tantalum molybdenum nitride (TaMoN₂) [Pmm2]
functional: DFT (PBE)
energy of formation: -0.75 eV per atom

strontium zirconium lead oxide (Sr₂ZrPbO₆) [Fm3̄m]
functional: MACE-MPA-0 (machine-learned potential)
energy of formation: -2.57 eV per atom

PbS [Cmcm]
functional: rev-vdW-DF2
energy of formation: -0.63 eV per atom
measured: PbS (Fm-3m): formation enthalpy -100.4 kJ/mol (298 K)

titanium molybdenum carbide (TiMoC) [P3m1]
functional: DFT (PBEsol)
energy of formation: -0.51 eV per atom

V-Pt compound V₃Pt [Pm3̄n]
functional: DFT (PBE)
energy of formation: -0.44 eV per atom

Zr-Bi compound Zr₃Bi [P6₃/mmc]
functional: DFT (PBEsol)
energy of formation: -0.25 eV per atom

HfGeO4 [Pmn21]
functional: MACE-MPA-0+D3(BJ) (machine-learned potential)
energy of formation: -2.77 eV per atom

W₃MoGeSi₇ [I4mm]
functional: DFT (PBE)
energy of formation: -0.31 eV per atom